{"compound": "PbHgF3", "space_group": "I4/mmm, No. 139", "method": "r²SCAN", "volumetric mass density [g/cm3]": 9.08, "energy above the convex hull of competing phases [meV/atom]": 52, "cohesive energy per atom [eV/atom]": 3.21}
{"compound": "KNiCoSe3", "space_group": "C222_1, No. 20", "method": "r²SCAN", "volumetric mass density [g/cm3]": 4.54, "cohesive energy per atom [eV/atom]": 3.53, "electronic density of states at the Fermi level N(EF) [per eV per atom]": 0.332}
{"compound": "Cs2MgSi4", "space_group": "F-43m, No. 216", "method": "HSE", "calculated direct gap Eg^dir [eV]": 2.29}
{"compound": "RbCaOsO4", "space_group": "P4/nmm, No. 129", "method": "r²SCAN", "heat of formation [eV/atom]": -1.93}